DFT results

A Ga atom (with a share of the trapped electrons; neighbours O at 1.85, 1.88 and 1.95 Å; nearest metal Zn at 2.50 Å; 1.69 Å from the defect) at an O vacancy with one H 2.2 Å away (charge -1; as H on metal; the missing O was bonded to 1 Ga and 2 Zn; the metals nearest to the vacant site are Zn at 1.6 Å, Ga at 1.7 Å, Zn at 1.7 Å, Zn at 2.7 Å and Zn at 3.3 Å) in am-InGaZnO4 was studied in r²SCAN (remark: a learned potential made the glass; it may ionize in a larger cell; metals trap two of the electrons, and in HSE06 such forms are almost never as stable as charge +1), where its change in s-orbital occupation in the atomic sphere relative to the same atom in the defect-free structure equals 0.10.